Calculated properties

crystal; case; method; remark; result
amorphous HfO2 with 6.7 OH per nm²; inhibitor layer of (dimethylamino)dimethyl(octyl)silane (bound by SiMe2(nOct)(NMe2) + H* → SiC10H23* + C2H7N), 1.19 nm² cell; ωB97M-V//r2SCAN+rVV10; "r2SCAN+rVV10 missed its lab check on layers' densities and losses; one patch of a glass that a learned potential made; sensitive to the site; this layer may not form"; reaction energy per added molecule (from 0 to 0.8 per nm²) -1.89 eV
TiN(100) (clean surface); "HfCl4 adsorbed on a full inhibitor layer of trimethoxy(propyl)silane (bound by Si(nPr)(OMe)3 → SiC5H13O2* + CH3O*; 1.7 per nm²), less one molecule per cell,, 1.78 nm² supercell"; rev-vdW-DF2//r2SCAN+rVV10; "not checked against measurements; its electronic state is in doubt"; molecular adsorption energy (negative if bound) -3.22 eV
amorphous SiO2 with 4.1 OH per 100 Å² of surface; "reaction O-H* + Ru(tmm)(CO)3 → O-Ru(CO)3(tmm·H)* (Ru(tmm)(CO)3 = tricarbonyl(trimethylenemethane)ruthenium) at a full inhibitor layer of (dimethylamino)dimethyl(3,3,3-trifluoropropyl)silane (bound by SiMe2(C2H4CF3)(NMe2) + H* → SiC5H10F3* + C2H7N; 2.1 per nm²), 1.45 nm² supercell"; HSE06-D3(BJ)//r2SCAN+rVV10; "not checked against measurements; from a constrained structure, not a true saddle; one patch of a glass that a learned potential made; the slab has a lower form"; "transition-state energy (relative to the separated reactants) 1.06 eV; activation barrier (from the adsorbed state) 1.62 eV; shift of the transition-state energy by the inhibitor (inhibited less uninhibited surface, each at its best site) 0.94 eV"